unsupported (101) nanosheet comprising 3 cationic layers of t-HfO2 (P42/nmc), top and bottom surfaces each with 4 H2O added per 45 Å², Miller indices of the 3.6 × 3.6 × 5.2 Å cell by HSE06 on r2SCAN+rVV10 geometries (remark: this method missed its lab check; it may have no barrier to the lower form; sensitive to the arrangement of H; only metastable; the k-mesh can miss a band edge) => depth of the bulk valence band maximum below the average of the two surface vacuum levels 6.44 eV
free-standing (011) slab of polar orthorhombic (Pca21) ZrO2 with 7 cation layers, polar axis along c, clean surfaces by one-shot HSE06 on r2SCAN+rVV10 orbitals and geometries (remark: not checked against measurements; it may have no barrier to the lower form; only metastable; the k-mesh can miss a band edge) => ionization energy (IE) of the surface toward which the polarization points 5.37 eV, IE of the P⁻ face 7.00 eV, electron affinity of the positive polar surface 1.50 eV, electron affinity of the negative polar surface 3.13 eV, computed energy gap (counting any surface states) 3.87 eV
unsupported (112) nanosheet comprising 8 cationic layers of t-Hf0.5Zr0.5O2 (P42/nmc), indices defined for lattice constants 3.6, 3.6, 5.2 Å, hafnium and zirconium occupying alternate planes, double-sided adsorption with 5 H2O per side in a 37 Å² cell by r2SCAN+rVV10 (remark: not checked against measurements; the film left that phase as it relaxed, and what it became depends on the search; some molecules are loosely bound and turn easily; sensitive to the arrangement of H; the k-mesh can miss a band edge) => ionisation energy (mean of both faces) 5.80 eV, mean of the top- and bottom-surface EAs 1.09 eV, computed energy gap (counting any surface states) 4.71 eV